Simulation summary

With optB88-vdW//r²SCAN+rVV10, we obtain for the reaction [C4H7O]* + Ru(tmm)(CO)3 → [C4H7O]Ru(tmm)(CO)2* + CO (Ru(tmm)(CO)3 = tricarbonyl(trimethylenemethane)ruthenium) at a full inhibitor layer of butanal (bound by butanal → C4H7O* + H*; 3.8 per nm²) on bare C54-phase TiSi$_{2}$(001) (1.57 nm² surface unit cell) (remark: not checked against measurements; from a constrained structure, not a true saddle; the constraint may raise the top; the slab has a lower form) an energy of the transition state with respect to the separated reactants of 1.56 eV and a barrier height measured from the adsorbed state of 2.46 eV.

With HSE06, we obtain for Cl at the O position in monoclinic zirconium(IV) oxide (P2$_{1}$/c) (charge 0, spin 1/2, on the O site with 3 Zr at a mean 2.09 Å, about C1 symmetry, nucleus: Zr with 7 O at 2.03 to 2.32 Å, 4.02 Å from the atom with the most spin) a Voronoi spin population of the atom of 0.023 electrons, a PAW-sphere s spin population of the atom of 0.001 electrons and a d-orbital spin population in the atom's PAW sphere of 0.018 electrons.

Calculations on an Al-on-N antisite defect in wurtzite aluminium nitride (most stable configuration of each charge state) with HSE06 (remark: it may have changed its form; not checked against measurements) yield a strain-induced shift in formation energy under +2% in-plane biaxial strain on (001), charge state q = 0 of -814 meV.

With r²SCAN+rVV10 on rescaled rev-vdW-DF2 geometries, we obtain for C in place of one Al atom in the top plane of the Al-terminated Al3Ti(110) surface (C relaxes off the site) (remark: the same calculation in rev-vdW-DF2 missed its lab check on pure metals) a ΔE$_{f}$(C_Al) vs. CH$_{4}$(g) − 2 H$_{2}$(g) and solid Al of 3.25 eV and an E$_{seg}$ (vs. equivalent site 5.4 Å deep, negative when this site is preferred) of -0.50 eV.